Simulation summary

With WC, we obtain for an Au atom occupying a Si lattice site (Au_Si) in Cu2MgSiSe4 in #31 (1/4 substitution) (remark: doubtful: it includes the strain energy of another functional's geometry) a substitution energy of 2.70 eV.

With r²SCAN+D4, we obtain for a neutral N vacancy in HgZnC4N4S4 in P1 (28-atom cell, from the pure elements) a defect formation energy of 2.76 eV.

With vdW-DF3-opt1, we obtain for PtV3Zr2(10-10) surface in #194 (13.2 Å thick layer) (remark: doubtful: it includes the strain energy of another functional's geometry) a surface energy σ of 2.58 J m⁻².

With DFT-HSE06, we obtain for RhLaSi2 in #63 (remark: doubtful: it includes the strain energy of another functional's geometry) an E_form of -1.08 eV atom⁻¹.

Calculations on Zn4Pt2Sr(001) surface in #136 (10.3 Å thick layer) with optB88-vdW yield a theoretical E_gap of 0.00 eV.

Calculations on a P atom occupying a Se lattice site (P_Se) (next to 2 Cd and 2 Zn) in Zn5Cd3S5Se3 in #8 (1/6 substitution) with DFT (LDA) (remark: doubtful: it includes the strain energy of another functional's geometry) yield a substitution energy of 1.81 eV.

With M05, we obtain for GaGeO3 in #162 a theoretical E_gap of 4.73 eV.

Calculations on an Al atom occupying a Ga lattice site (Al_Ga) (site 2 of 3) in Ga8NiLa2 in #65 (1/24 substitution) with DFT-PBEsol yield an a of 6.117 angstrom, a b-axis length of 6.125 angstrom, a unit cell dimension c of 11.32 angstrom, a ⟨d⟩ from the doped site to its 12 NNs of 3.052 angstrom and a change in average atomic volume of 0.014 %.

With DFT-r2SCAN, we obtain for Sc5Y3N8 in #12 a theoretical widest band gap in the vicinity of the Fermi level of 0.413 eV and a theoretical E_LUMO − E_HOMO of 0.413 eV.

Calculations on Heusler InPd2Ti(110) surface (11.2 Å thick layer) with optB88-vdW yield a density of electronic states g(E) within roughly 0.2 eV on either side of the Fermi level of 0.877 states/eV per atom.

With DFT-PBEsol, we obtain for alpha-WP2(110) surface (8.7 Å thick layer) a density of electronic states g(E) within roughly 0.2 eV on either side of the Fermi level of 0.478 states/eV per atom.

With DFT-r2SCAN, we obtain for a freestanding sheet of BSe an a of 3.244 angstrom and a height difference Δz between the highest and lowest atoms of 3.582 angstrom.

Calculations on Ga5P4Sb in Cm with DFT-HSE06 yield a theoretical minimum vertical band gap of 1.544 eV.

With DFT-r2SCAN, we obtain for ULi3O4(100) surface in #139 (8.9 Å thick layer) a maximum spin magnetic moment on a single atom of 1.108 Bohr magnetons.

With DFT-r2SCAN, we obtain for PdBaSi3(100) surface in #107 (8.7 Å thick layer) a surface energy σ of 0.79 J m⁻².

With DFT-HSE06, we obtain for a (100) film of InBiS2 (about 12 Å thick (on the ordered crystal's own axes), with Te for the outermost S) a density of electronic states g(E) within roughly 0.2 eV on either side of the Fermi level of 0.091 states/eV per atom.